{"compound": "In₃Ga₂AlP₆", "space_group": "P4̄m2", "method": "r2SCAN", "m_h* (harmonic average over directions) [m₀]": 0.231}